First-principles data

monoclinic Bi2Ir (space group P21/c) (r2SCAN structure, axes b < a < c) was studied in r2SCAN with spin–orbit coupling (remark: without dispersion, so weakly bound layers or chains may lie too far apart; its Fermi surface is small, so slight doping could change this greatly), where its Fermi velocity averaged over the Fermi surface equals 2.72 ×10⁵ m/s.
Within HSE06, tetragonal HfO2 (P42/nmc) whose cation sites are 6.25% La and 3.12% Si and whose O sites are 1.56% vacant for charge compensation (stress-free, one quasi-random Hf29La2SiO63 cell) (remark: not checked against measurements; the tetragonal cell is distorted, and is tetragonal only on average) is found to have a calculated VBM–CBM gap (counting any defect levels) of 6.08 eV.
Within HSE06, hexagonal Ni6MgGe6 (space group P6/mmm) (r2SCAN structure) is found to have a Fermi velocity averaged over the Fermi surface of 5.32 ×10⁵ m/s.
Within r2SCAN+rVV10, Zn and Mo co-doped wurtzite AlN (37.5% and 12.5% of cation sites, respectively) (stress-free, one quasi-random Al24Zn18Mo6N48 cell) (remark: only r2SCAN+rVV10 found the lowest electronic state; an electronic state is unsure) is found to have an effective coordination number of Al of 3.9, a mean Al bond length of 1.885 Å, an effective coordination number of Zn of 3.6, a mean Zn bond length of 2.008 Å, an effective coordination number of Mo of 3.8 and a mean Mo bond length of 1.873 Å.
Within HSE06-D3(BJ)//r2SCAN+rVV10, the reaction SiMe3(NMe2) → SiMe3* + NMe2* (dissociative adsorption) on bare bixbyite In2O3(111) (1.78 nm² cell) (remark: r2SCAN+rVV10 missed its lab check on barriers) is found to have an activation energy with respect to the adsorbed reactant of 0.61 eV, an ETS − E(separated reactants) of -0.83 eV, a reverse activation energy of 1.33 eV and an overall energy barrier (largest rise from any state to a later one) of 0.61 eV.
MoCl5 on rutile-phase SnO2(110) bearing 4.7 singly coordinated OH and 4.7 bridging OH per nm² (coverage 0.78 per nm², intact) was studied in r2SCAN+rVV10, where its net QTAIM charge of the adsorbate equals -0.17 e, its adsorption-induced vacuum level shift equals 0.70 eV and its absolute Hirshfeld spin moment of the adsorbate equals 0.98 μ_B.
Off-center C on Al's site in CuAl2 (space group I4/mcm) was studied in RPBE + defect scattering theory (remark: not checked against measurements), where its isotropic average of the dilute-limit defect resistivity per at.% equals 9.63 μΩ cm per at.%.
Within harmonic transition-state theory on RPBE//rev-vdW-DF2, the elementary step SiH2SiH2_ad → 2 SiH2_ad on Si-terminated TaSi2(10-12) (remark: an adsorbate has partly split) is found to have a log10 of the forward rate coefficient in s⁻¹ at 200 °C of 9.0, a log10 of the forward rate coefficient in s⁻¹ at 300 °C of 9.6 and a log10 of the forward rate coefficient in s⁻¹ at 400 °C of 10.0.
Within ωB97M-V//ωB97X-D3(BJ), gaseous SbOF2 (name: difluorooxoantimony) is found to have an energy of the optimised anion relative to the vertically formed anion of -0.43 eV.
A surface Al atom (bonded to 4 O, and to O of the adsorbate; 1.2 Å below the adsorbate-free surface's top heavy atom) beside adsorbed atomic O on a-Al2O3 with OH coverage of 7.2 nm⁻² (coverage 0.90 per nm²) was studied in PBEsol ΔSCF on r2SCAN+rVV10 geometries (remark: one small patch, and a learned potential made the glass; the surface is metastable, as it has a lower form; its calibration, in a metal, may not carry over; at best metastable, as a reacted form is lower; a bond of the surface opens), where its Al 2p3/2 core-level binding energy (CLBE, from the surface's pre-adsorption vacuum level, aligned to one measured peak) equals 78.84 eV.
Within r2SCAN+rVV10, a coherent epitaxial Zn film on Rh(110) (remark: this method missed its lab check on wetting; the slab's magnetism may be an artefact) is found to have a ΔEf (ML 1) per atom vs. unstrained bulk metal, negative for wetting of -1.40 eV, a film growth energy per atom for monolayer 2, referenced to the relaxed bulk metal of -0.02 eV, a film growth energy per atom for monolayer 3, referenced to the relaxed bulk metal of -0.13 eV, an excess surface energy of the monolayer-covered substrate over the bare substrate, bulk-metal reference of -2.21 J m-2, an Eb(1 ML) = (E_slab + N E_atom − EML/slab)/N of 3.09 eV and an energy per atom for the first ML to go subsurface, under the outermost substrate layer of 0.67 eV.
Within ωB97M-V//ωB97X-D3(BJ), the gas-phase ion-pair formation e⁻ + In(NMe2) → In⁺ + NMe2⁻ + e⁻ (remark: not checked against measurements) is found to have an Eth (thermochemical, 0 K) of 7.72 eV.
hexagonal Sn2Mo (space group P6222) (r2SCAN structure) was studied in LAK, where its ballistic-limit conductance per cross-sectional area, current crossing the (0001) plane equals 0.115 ×10¹⁵ S/m², its ballistic-limit conductance per cross-sectional area, current crossing the (10-10) plane equals 0.293 ×10¹⁵ S/m², its ballistic-limit conductance per cross-sectional area, current crossing the (11-20) plane equals 0.295 ×10¹⁵ S/m² and its ballistic-limit conductance per cross-sectional area, current crossing the (10-11) plane equals 0.283 ×10¹⁵ S/m².
Within r2SCAN ΔSCF on HSE06 geometries, the mean line of the regular Ga atoms inside the Al0.25Ga0.75N in a stack of pseudomorphic Al0.25Ga0.75N/GaN(0001) (remark: one small model of the interface; the alloy is an ordered stand-in; includes this model's interface dipole) is found to have a ΔEB(Ga 2p) relative to GaCl3(g) (solid from E_VBM of GaN, gas from E_vac) of -10.46 eV.
Within r2SCAN+rVV10//rev-vdW-DF2, Zn(C2H5)(hfac)(ads) on Cu(111) (hfac: hexafluoroacetylacetonate) (remark: the same calculation in rev-vdW-DF2 missed its lab check) is found to have a chemisorption or physisorption energy (negative if bound) of -1.60 eV and an E_form (ref. Zn(s), CH4(g), H2O(g), HF(g), H2(g)) of 10.68 eV.
Within harmonic transition-state theory on rev-vdW-DF2, the reaction Ir(EtCp)(cod)* → Ir(cod)* + (EtCp)* on Ir(111) precovered with 5.6 NH per nm² (1.61 nm² cell, cod: 1,5-cyclooctadiene) (remark: this method missed its lab check on clean surfaces' barriers; the layer has a lower arrangement that the search missed; the layer rearranges into a higher form than its reference, and a lower one may exist; the search may have missed a lower arrangement of the layer; the path may rise further; only an estimate, as no saddle converged; may be too fast, as any rise to the separated fragments isn't counted) is found to have a log10 of the forward rate coefficient in s⁻¹ at 200 °C of -8.7, a log10 of the forward rate coefficient in s⁻¹ at 300 °C of -5.0, a log10 of the forward rate coefficient in s⁻¹ at 400 °C of -2.4 and a log₁₀ of the reaction probability per gas-surface collision at 300 °C, without blocking by the layer of -14.1.
The reaction Sc* + 3 F* + 3 H(Me2amd)(g) → Sc vacancy + Sc(Me2amd)3(g) + 3 HF(g) (Me2amd = N,N'-dimethylacetamidinate) at a top Sc atom (originally bonded to 5 F) on ScF3(100) at its fivefold site (1.62 nm² cell) was studied in rev-vdW-DF2//r2SCAN+rVV10 (remark: r2SCAN+rVV10 missed its lab check on which materials etch; the vacancy's form may be peculiar to r2SCAN+rVV10), where its overall reaction energy per atom removed equals 6.22 eV.
The twin lamella with a thickness of 3d (d = interplanar spacing) on (111) in cubic GaP (space group F-43m) (both faces together, repeated every 57 Å) was studied in TASK on r2SCAN geometries (remark: not checked against measurements), where its calculated decrease in band gap equals 0.020 eV, its VBM shift relative to the perfect crystal equals 0.015 eV and its E_CBM − E_CBM(perfect crystal) equals -0.005 eV.
oxygen-deficient Al-doped rutile TiO2 (2 Ti-site Al and 1 O vacancy in 16 f.u.) (lowest arrangement found, (101) film clamped to the lattice of IrO2, space group Cm, the ideal rutile cell's axes) was studied in PBEsol on r2SCAN+rVV10 geometries (remark: this method missed its lab check; the rutile cell can't hold a distortion that may lower it; functionals give different space groups; for one orientation of the dopants), where its a-axis high-frequency permittivity ε∞ equals 6.36, its clamped-ion permittivity along the b axis equals 6.17 and its high-frequency relative permittivity parallel to the c axis equals 7.69.
Within transition-state theory on r2SCAN+rVV10, the reaction Hf(NMe2)4 → HfC8H24N4(H)* (in which the surface's O-H bond parts, with what it took from the surface in brackets; Hf(NMe2)4 = tetrakis(dimethylamido)hafnium) at a full inhibitor layer of ethanethiol (bound by EtSH + OH* → C2H5S* + H2O; 3.3 per nm²) on amorphous HfO2 with 6.7×10¹⁴ OH/cm² (1.19 nm² cell, gas at 10 Pa) (remark: not checked against measurements; an unconfirmed saddle; one patch of a glass that a learned potential made; the product can fall back, so it assumes a further step that takes 1 s; with estimated vibrations) is found to have a log10 of the net turnover frequency in s⁻¹ at 150 °C, neglecting competing reactions of -5.7, a log10 of the net turnover frequency in s⁻¹ at 250 °C, neglecting competing reactions of -8.6 and a log10 of the net turnover frequency in s⁻¹ at 350 °C, neglecting competing reactions of -10.6.
Within r2SCAN+rVV10, an adsorbed W monomer on Si(100)-(2×1) with one Cl at each end of every surface dimer is found to have a shortest distance to an Si atom at the transition state of the lowest-barrier hop of 2.26 Å, a vertical distance above the clean surface's outermost atom at the saddle of the minimum-barrier hop of -2.09 Å and an unsigned Hirshfeld spin moment of the adatom in the transition state for the easiest hop of 0.00 μ_B.
Within HSE06 on r2SCAN geometries, a Zn atom (bonded to 5 O; to 4 O without the defect; 2.87 Å from the defect) at interstitial H (charge +1; as a hydroxyl; nearest metals Zn at 2.4 Å, In at 2.5 Å, Zn at 2.6 Å, In at 2.7 Å and Zn at 2.7 Å) in amorphous In-Zn oxide (In:Zn = 1:1) (remark: such values missed their lab check; a learned potential made the glass; includes a lasting rearrangement of the glass) is found to have a ⁶⁷Zn quadrupole coupling constant (C_Q) of -9.4 MHz.
A boron-for-aluminum substitution (B(Al)) in AlAs (with the pure elements as reservoirs) was studied in HSE06 (remark: not checked against measurements), where its E_form (EF at midgap) equals 2.25 eV, its equilibrium charge state for a mid-gap Fermi level equals 0.00 e and its formation energy at the VBM for charge state 0 equals 2.25 eV.
P21/c HfO2 with N substituting on 6.25% of anion sites, charge-balanced by O vacancies at 3.12% site concentration (stress-free, Hf32O58N4 cell) was studied in HSE06 (remark: not checked against measurements), where its calculated VBM–CBM gap (counting any defect levels) equals 4.60 eV.